{"compound": "BaMg2Sn2", "space_group": "P4/nmm, #129", "method": "r2SCAN+rVV10", "magnetization M [μB/atom]": 0.00}
{"compound": "XeICl", "space_group": "P2_1/c, #14", "method": "r2SCAN+rVV10", "E_form [eV/atom]": -0.19}
{"compound": "La2ZnO4", "space_group": "I4/mmm, #139", "method": "an optimally tuned hybrid (PBE-based, with a spin-orbit correction)", "calculated optimally tuned hybrid-functional separation between the lowest direct gap and the fundamental gap [eV]": 0.90}
{"compound": "KLaZn2O4", "space_group": "P-3m1", "method": "DFT-r2SCAN", "calculated Eg [eV]": 2.39}
{"compound": "MgBeS2", "space_group": "I-42d, #122", "method": "DFT-HSE06", "calculated direct gap Eg^dir [eV]": 4.18}
{"compound": "NaLiNiF6", "space_group": "P312, #149", "method": "r2SCAN+U", "shear modulus [GPa]": 21.7, "Young modulus [GPa]": 55.3}
{"compound": "Pb2TeO5", "space_group": "C2/c, #15", "system": "temperature: 300", "method": "DFT-r2SCAN", "four-phonon contribution to the total scattering rate of heat-carrying phonons at 300 K (BTE, r2SCAN) [%]": 16, "thermal-conductivity-weighted median phonon mean free path at 300 K from r2SCAN BTE calculations [nm]": 4.4}
{"compound": "Sc9B4C3", "space_group": "R-3m, #166", "method": "DFT-r2SCAN", "magnetization M [μB/atom]": 0.01}
{"compound": "CaIrSi2", "space_group": "Cmcm, #63", "method": "DFT-r2SCAN", "V/N [A^3/atom]": 18.3}
{"compound": "Ca13Mg8Te7O42", "space_group": "R3, #146", "method": "r2SCAN, for one domain at 0 K", "unsigned longitudinal piezoelectric modulus d in the c direction [pC/N]": 13.7}
{"compound": "RbBeNbO4", "space_group": "P21", "method": "DFT-r2SCAN", "E_form [eV/atom]": -2.74}
{"compound": "Li2BiO2(OH)", "space_group": "P2_1/m, #11", "method": "r2SCAN+D4", "conduction-band density of states effective mass [mₑ]": 1.45, "minimum energy separation to the next conduction band for states near the CBM [eV]": 0.04, "electron effective mass in the lightest direction [mₑ]": 0.30, "heaviest principal electron mass [mₑ]": 49.44, "vertical energy gap from the conduction band edge to the next band up [eV]": 0.20, "hole DOS mass [mₑ]": 1.40}
{"compound": "Na2MgZnP2", "space_group": "Ibam, #72", "system": "start: r²SCAN", "method": "GW (G0W0 from r2SCAN)", "calculated Eg [eV]": 2.54}
{"compound": "CuNi3O4", "space_group": "I4/mmm, #139", "method": "r2SCAN+U", "theoretical density [g/cm3]": 6.87, "formation energy ΔEcp relative to the most competing phases [meV per atom]": 64, "total density of states (TDOS) at EF [per eV per atom]": 0.30}
{"compound": "LaSbS", "space_group": "I4/mmm, #139", "method": "DFT-r2SCAN", "theoretical density [g/cm3]": 6.07, "formation energy ΔEcp relative to the most competing phases [meV per atom]": 16, "cohesive energy of the solid [eV/atom]": 4.96, "total density of states (TDOS) at EF [per eV per atom]": 0.10}
{"compound": "Sc2WO6", "space_group": "P321, #150", "method": "DFT-r2SCAN", "low-frequency dielectric constant": 27.9}
{"compound": "TiSiAs4O14", "space_group": "C2, #5", "method": "r2SCAN+D4", "magnetization M [μB/atom]": 0.00}
{"compound": "BiN", "space_group": "Fm-3m", "method": "DFT-r2SCAN", "calculated Eg [eV]": 0.00}
{"compound": "CsGaSBr2", "space_group": "Pna2_1, #33", "method": "DFT-PBEsol", "theoretical density [g/cm3]": 3.81}
{"compound": "Rb4HfBi2S", "space_group": "Pm", "method": "r2SCAN+rVV10", "magnetization M [μB/atom]": 0.00}
{"compound": "AuGaO3", "space_group": "Pmma, #51", "system": "gap: HSE06, wavelength: 589, thickness: 500", "method": "PBE with spin-orbit coupling, by independent particles and with the shift to HSE06's gap, at long wavelengths", "static refractive index (independent-particle approximation with spin-orbit coupling)": 2.29, "zero-frequency IPA birefringence including spin–orbit interaction": 0.520}
{"compound": "GeSiBr", "space_group": "P-3m1, #164", "method": "vdW-DF-cx", "magnetization M [μB/atom]": 0.00}
{"compound": "NbSiSb", "space_group": "P4/nmm, #129", "method": "rev-vdW-DF2", "V/N [A^3/atom]": 18.3}
{"compound": "Ti2TaMo4", "space_group": "R-3m, #166", "method": "DFT-r2SCAN", "solar absorption efficiency of a flat surface [%]": 35, "plasmonic FOM (−Re ε/Im ε) at 633 nm": 0.14, "R(633 nm) [%]": 62, "visible light transmission (VLT) at 10 nm film thickness [%]": 17, "reflectivity difference ΔR between polarisations at λ = 633 nm [points]": 7, "plasma frequency anisotropy ωp,mid/ωp,max along the principal axes": 0.89}
{"compound": "Sr6CdH12Br2", "space_group": "P-3, #147", "method": "DFT-r2SCAN", "magnetization M [μB/atom]": 0.00}
{"compound": "Sb2(AsO4)(PO4)", "space_group": "P-1, #2", "method": "DFT-r2SCAN", "V/N [A^3/atom]": 14.7}
{"compound": "BiVO4", "space_group": "Pmn2_1, #31", "method": "DFT-r2SCAN", "theoretical density [g/cm3]": 5.84, "cohesive energy of the solid [eV/atom]": 5.10, "experiment": "BiVO4 (pucherite, Pbcn): density 6.57 g/cm³"}
{"compound": "LiAlSiS4", "space_group": "P222, #16", "method": "DFT-r2SCAN", "theoretical density [g/cm3]": 2.16, "formation energy ΔEcp relative to the most competing phases [meV per atom]": 25, "cohesive energy of the solid [eV/atom]": 4.24}
{"compound": "YZn3C", "space_group": "Cmcm", "method": "DFT-r2SCAN", "E_form [eV/atom]": -0.11}
{"compound": "MgPt2Al2", "space_group": "P-3m1, #164", "method": "DFT-PBE", "magnetization M [μB/atom]": 0.00}
{"compound": "SrLaAu4", "space_group": "Imm2, #44", "method": "DFT-r2SCAN", "magnetization M [μB/atom]": 0.00}
{"compound": "La2NiI2", "space_group": "P-6m2, #187", "method": "DFT-r2SCAN", "maximum on-site magnetic moment [μ_B]": 0.14, "magnetization [T]": 0.06, "spin polarization ratio at the Fermi energy (absolute value) [%]": 42, "E(lowest non-FM order) − E(FM) [meV per magnetic atom]": 45}